Calculated properties

ordered Mg0.5Zn0.5Al2O4 (space group Cm), biaxially strained by -1.5% in the (001) plane by r2SCAN meta-GGA -> maximum first-shell Al–neighbour separation r_max 2.038 Å, perpendicular strain ε_⊥ along the (001) normal 1.604 %
ordered Sn0.5Si0.5O2 (space group P21), biaxially strained by -1.6% in the (100) plane by DFT-LDA -> theoretical VBM–CBM gap 2.71 eV
Fe2Co (space group R32), biaxially strained by -2.25% in the (0001) plane by DFT (PBEsol) -> density of electronic states g(E) within roughly 0.2 eV on either side of the Fermi level 1.377 states/eV per atom, average in-plane normal stress (+ tensile, − compressive) -17.26 GPa
AgCoAsCl (space group R3m) by DFT (PBEsol) -> theoretical VBM–CBM gap 0.47 eV
K2SeO (space group P63mc) by TPSS (remark: doubtful: it includes the strain energy of another functional's geometry) -> formation energy -0.96 eV per atom
HfFe2 (space group Fd-3m), ↑↓↑↓ spin stacking of (001) planes by r2SCAN meta-GGA -> density of electronic states g(E) within roughly 0.2 eV on either side of the Fermi level 0.992 states/eV per atom, largest atomic spin magnetic moment 1.558 μ_B
ordered AlP0.75As0.25 (space group Cm), ε_[010] = -2.4%, uniaxial by revPBE -> hole effective mass (harmonic mean over directions) 0.329 m0
ordered Zr0.5Hf0.5O2 (space group P21/c), ε_[001] = -0.75%, uniaxial by DFT (PBEsol) -> V/N 12.6 Å³/atom